Computed values

r²SCAN+rVV10 gives a loss peak (mostly the O-H stretch of weakly hydrogen-bonded OH bonded to Si) in the infrared difference spectrum (after less before, reacting groups only, field normal to the surface, 20 cm-1 line width) of the step O-SiMe3* + SiH2Cl2 → O-SiH2Cl* + SiMe3Cl (earlier: SiMe3(NMe2) binds at O-H and loses NMe2 as HNMe2) on hydroxylated α-cristobalite SiO2(101) (single silanols, 4.9 OH/nm²) (A_cell = 1.6 nm²) (remark: such values missed their lab check in r2SCAN+rVV10; the product may have lower forms) a harmonic wavenumber of 3695 cm-1.
rev-vdW-DF2 gives the band of the bend of CH bonded to two C and Ru (the 2nd highest in wavenumber of 6 such; one mode per cell) at the reacting site after the step RuCp2 → C10H9Ru* + H* (RuCp2 dissociates at a C-H bond of a ring) on pristine Ru(0001) slab (A_cell = 1.0 nm²) (remark: such values missed their lab check in r2SCAN+rVV10; the product may have lower forms) a harmonic wavenumber of 1235 cm-1.
PBEsol predicts that the band of the C-C stretch of CH3 bonded to C (mixed with the wag of SiH2 bonded to N and O; the lower in wavenumber of 2 such; 2 modes per cell) at the reacting site before the step O-H* + O-SiH2(NEt2)* → (O)2SiH2* + HNEt2 (earlier: SiH2(NEt2)2 binds at O-H and loses NEt2 as HNEt2) on InGaZnO4 (amorphous, surface OH: 6.9 nm⁻²) (A_cell = 1.2 nm²) (remark: such values missed their lab check in r2SCAN+rVV10; one small patch, and a learned potential made the glass) has a harmonic wavenumber (intensity-weighted mean) of 906 cm-1.
PBEsol predicts that the band of the antisymmetric Si-N stretch of NH bonded to two Si (one mode per cell) at the reacting site after the step N-H* + MoF6 → N-MoF5* + HF on β-Si3N4(0001) with 6.0 NH2 and 6.0 NH per nm² (1.5 nm² cell) (remark: such values missed their lab check in r2SCAN+rVV10; other bonds also changed, which the equation doesn't show; the product may have lower forms; less sure, as it couples to atoms that were held) has a harmonic wavenumber of 918 cm-1.
HSE06 at r²SCAN's lattice predicts that C on O's site next to Sc on Hf's site in HfO2 [Pca21] (charge +3, at a 3-fold site of O, C1 symmetry, local vibrational mode: the 3rd highest of 3) (remark: its lab check passed, but had no case like this; may lie within the host's longitudinal optical band) has a harmonic wavenumber of 843 cm-1.
HSE06 at r²SCAN's lattice predicts that a complex of N replacing C and P replacing Si in 4H-SiC (4H polytype, charge 0, Cs symmetry, local vibrational mode: the 2nd highest of 3, mostly of atoms other than the defect's P and N, in a phonon gap) (remark: its lab check passed, but had no case like this) has a harmonic wavenumber of 704 cm-1.
r²SCAN+rVV10 predicts that the band of the Ge-Si stretch of SiH2 bonded to Cl and Ge (one mode per cell) at the reacting site after the step SiH2Cl2(g) → SiH2Cl* + Cl* (at two bonded surface atoms (bare Ge and bare Ge)) on otherwise H-terminated Si(110) (A_cell = 1.3 nm²) (remark: the product may have lower forms; less sure, as it couples to atoms that were held) has a harmonic wavenumber of 338 cm-1 and a harmonic wavenumber with D in place of H of 326 cm-1.
PBEsol at r²SCAN's lattice gives a complex of C replacing N and the H interstitial in wurtzite AlN (charge +4, C1 symmetry, local vibrational mode: the 3rd highest of 4, a bend or wag of H across its bond to C) (remark: the structure may be metastable in r2SCAN) a harmonic wavenumber of 1115 cm-1.
rev-vdW-DF2 predicts that the band of the rock of CH3 bonded to C (mixed with the bend of CH bonded to two C and Ru; 2 modes per cell) at the reacting site after the step Ru(EtCp)2 → C14H17Ru* + H* (Ru(EtCp)2 dissociates at a C-H bond of an ethyl's CH3) on pristine Ir(111) slab (A_cell = 1.0 nm²) (remark: such values missed their lab check in r2SCAN+rVV10; the product may have lower forms) has a harmonic wavenumber (intensity-weighted mean) of 1038 cm-1.
r²SCAN+rVV10 predicts that the band of the umbrella of CH3 bonded to Si (3 modes per cell) at the reacting site after the step SiMe3(NMe2) → SiMe3* + NMe2* on bare GaN(10-10) surface with no adsorbates (A_cell = 1.0 nm²) (remark: the product may have lower forms) has a harmonic wavenumber (intensity-weighted mean) of 1255 cm-1 and a harmonic wavenumber with D in place of H of 990 cm-1.